| Crystal | Symmetry | Case | Functional | Result |
|---|---|---|---|---|
| In2GaTe2Se | Imm2, No. 44 | - | HSE06 | theoretical bandgap 0.00 eV |
| Ni4Al | I4/m | (001) surface, 5.3 Å film | HISS | DOS within ~0.2 eV of EF 0.315 states/eV per atom |